First-principles data

r2SCAN predicts that Ca2Sn2AsP in P4mm has a C33 of 104.5 GPa, a C44 of 24.55 GPa, a ν_H of 0.250, a polycrystalline P-wave velocity of 4.464 km s⁻¹, a speed of sound (shear waves, polycrystal) of 2.579 km s⁻¹ and a Θ_D (elastic) of 286.1 K. PBEsol gives TiMgGa in P63/mmc a C33 of 191.8 GPa, a C44 of 76.08 GPa, a frequency of the highest optical mode at Γ in the computed cell of 342.3 cm^-1, a ν_H of 0.225, a polycrystalline P-wave velocity of 6.062 km s⁻¹ and a speed of sound (shear waves, polycrystal) of 3.613 km s⁻¹. PBEsol gives ZrAuGa in P6_3/mmc, hexagonal a C33 of 156.6 GPa, a C44 of 55.11 GPa, a ν_H of 0.305, a polycrystalline P-wave velocity of 4.476 km s⁻¹, a speed of sound (shear waves, polycrystal) of 2.369 km s⁻¹ and a Θ_D (elastic) of 302.5 K. HSE06 gives LaCoGa2Bi in P4/mmm a C33 of 125.3 GPa, a C44 of 22.62 GPa, a ν_H of 0.328, a polycrystalline P-wave velocity of 3.711 km s⁻¹, a speed of sound (shear waves, polycrystal) of 1.877 km s⁻¹ and a Θ_D (elastic) of 221.7 K. PBEsol predicts that LaCuSi in P63/mmc has a C33 of 104.8 GPa, a C44 of 50.72 GPa, a ν_H of 0.283, a polycrystalline P-wave velocity of 4.918 km s⁻¹, a speed of sound (shear waves, polycrystal) of 2.704 km s⁻¹ and a Θ_D (elastic) of 326.7 K. HSE06 gives gamma titanium aluminide a C33 of 193.1 GPa, a C44 of 125.3 GPa, a ν_H of 0.219, a polycrystalline P-wave velocity of 7.787 km s⁻¹, a speed of sound (shear waves, polycrystal) of 4.672 km s⁻¹ and a Θ_D (elastic) of 610.4 K. When TiAl (γ, P4/mmm) is measured, the Poisson's ratio is 0.238. PBEsol predicts that LaAgIn3 in I4mm, tetragonal has a C33 of 105.2 GPa, a C44 of 33.65 GPa, a frequency of the highest optical mode at Γ in the computed cell of 199.4 cm^-1, a ν_H of 0.323, a polycrystalline P-wave velocity of 3.631 km s⁻¹ and a speed of sound (shear waves, polycrystal) of 1.855 km s⁻¹. r2SCAN predicts that Rb2MnBr2Cl2 in I4/mmm, tetragonal ((1+1) SL) (remark: not the ground state) has a C33 of 37.63 GPa, a C44 of 5.42 GPa, a frequency of the highest optical mode at Γ in the computed cell of 221.9 cm^-1, a highest spin moment of any atom of 4.586 Bohr magnetons, a m_L (most magnetic element) of -0.001 Bohr magnetons and a ν_H of 0.306. HSE06 gives Mg4Ru2CuAg in P4/mmm, tetragonal ((1+1) SL) a C33 of 154.9 GPa, a C44 of 74.57 GPa, a ν_H of 0.259, a polycrystalline P-wave velocity of 5.344 km s⁻¹, a speed of sound (shear waves, polycrystal) of 3.049 km s⁻¹ and a Θ_D (elastic) of 404.5 K. HSE06 predicts that ZrTiSi in P4/nmm, tetragonal ((1+1) SL) has a C33 of 302.9 GPa, a C44 of 64.86 GPa, a frequency of the highest optical mode at Γ in the computed cell of 369.1 cm^-1 and a ν_H of 0.330. rVV10 gives 3R-NbS2 in R3m a C33 of 52.54 GPa, a C44 of 8.68 GPa and a ν_H of 0.292. rVV10 gives PdTeSe in P-3m1, trigonal ((2+2) SL) a C33 of 61.67 GPa, a C44 of 12.56 GPa and a ν_H of 0.353.